orthorhombic Ti₅Si₂Sb₂ (space group Cmce) by r2SCAN+rVV10 → bulk modulus B 126 GPa
NiSi on BAs(001) by DFT (r2SCAN) → specific interface energy γi 1.33 J/m^2
In(110)/BaPd(010) by r2SCAN+rVV10 → work of separation 1.36 J/m^2, shortest nearest-neighbour distance across the interface 2.70 Å, contact potential difference 1.91 eV
Ca₃SiO(100) with a ScAlN₂(110) [wurtzite (10-10)] overlayer by r2SCAN+rVV10 with HSE06 band edges → ΔEv (ScAlN₂ relative to Ca₃SiO) -3.10 eV, ΔEc (ScAlN₂ relative to Ca₃SiO) 0.558 eV
CoSi₂(110)/Ba₃W₂O₉(01-12) by r2SCAN+rVV10 → shortest nearest-neighbour distance across the interface 1.74 Å, interfacial dipole 2.11 eV
interface of ZnO with MgZnO (Mg fraction 0.25) grown on GaN(0001) by HSE06 with spin–orbit coupling (remark: this method failed a lab check: barrier for holes) → ΔEv (ZnO relative to Mg₀.₂₅Zn₀.₇₅O) 0.225 eV
V5Si3 on Ge(001) by r2SCAN with HSE06 band edges → Schottky barrier Φn 0.565 eV, Schottky barrier Φp 0.0872 eV
NbP(103)/Au₂O₃(100) by r2SCAN+rVV10 (remark: this method failed a lab check: work of separation) → work of separation 3.28 J/m^2
RbErS₂(10-11) with a La₄O₄Se₃(110) overlayer by r2SCAN+rVV10 with HSE06 band edges (remark: 4f levels left out) → ΔEv (La₄O₄Se₃ relative to RbErS₂) 0.467 eV, ΔEc (La₄O₄Se₃ relative to RbErS₂) -0.467 eV
Ba₂ZrO₄(001)/NbRuSb(100), coincidence cell 2 by r2SCAN+rVV10 → work of separation 1.31 J/m^2, shortest nearest-neighbour distance across the interface 1.99 Å, interfacial dipole -1.83 eV
ZnO(11-20) with a NaCl(110) overlayer by r2SCAN+rVV10 with HSE06 band edges → ΔEv (NaCl relative to ZnO) -1.69 eV, ΔEc (NaCl relative to ZnO) 2.48 eV
Im-3m Na(100) on P4/mmm FePd(001) by r2SCAN+rVV10 → work of separation 1.44 J/m^2, shortest nearest-neighbour distance across the interface 2.85 Å, contact potential difference -1.98 eV
ThSe(100)/Al₄C₃(0001) by r2SCAN+rVV10 → shortest nearest-neighbour distance across the interface 2.72 Å, interfacial dipole -0.175 eV
Ir(111)/K₂Pt(111) interface by r2SCAN+rVV10 with HSE06 band edges (remark: this method failed a lab check: a barrier's change between two metals on one substrate) → Schottky barrier Φn 0.247 eV, Schottky barrier Φp 1.58 eV
Co₂FeSi(111)/Rb₂PbCl₆(111) by r2SCAN+rVV10 (remark: this method failed a lab check: work of separation) → work of separation 2.50 J/m^2
bilayer VO(OH)2 by r2SCAN+rVV10 → work of separation 0.903 J/m^2, shear stiffness Ks 174 GPa/nm, vertical gap between the layers' outermost atomic centres 0.455 Å
Tl(0001) on PbF2(110) (fluorite structure) by r2SCAN+rVV10 with HSE06 band edges → Schottky barrier Φn 2.01 eV
δ-NbN(100)/Mg₃P₂(100) by r2SCAN+rVV10 → shortest nearest-neighbour distance across the interface 2.11 Å, interfacial dipole 0.488 eV
monolayer WS₂ stacked on monolayer ZrNI by r2SCAN+rVV10 with HSE06 band edges (remark: this method failed a lab check: barrier for holes) → ΔEv (ZrNI relative to WS₂) 0.464 eV
Y₅Ge₃(0001)/hexagonal CdSe(10-10) interface by r2SCAN+rVV10 with HSE06 band edges (remark: this method failed a lab check: a barrier's change between two metals on one substrate) → Schottky barrier Φn -0.448 eV, Schottky barrier Φp 1.90 eV
InF₃(0001)/InSe(0001) (P6₃/mmc) by r2SCAN+rVV10 → work of separation 0.288 J/m^2, shortest nearest-neighbour distance across the interface 3.00 Å, interfacial dipole 0.601 eV
TiO₂(100) (P4₂/mnm)/ThOTe(001) by r2SCAN+rVV10 → work of separation 0.230 J/m^2, shortest nearest-neighbour distance across the interface 3.24 Å, interfacial dipole 0.132 eV
InSb/AlSb on In0.625Ga0.375Sb(110) by HSE06 with spin–orbit coupling → ΔEc (AlSb relative to InSb) 0.554 eV, ΔEv (InSb relative to AlSb) 0.510 eV, theoretical band gap of AlSb 1.18 eV
SnO on PtSe2 by r2SCAN+rVV10 → binding energy Eb 12.5 meV/Å^2, interlayer distance 3.71 Å, interfacial dipole -0.231 eV